1. Cs2PtF4 in P4/mmm: HSE06 hybrid DFT calculated band gap 4.43 eV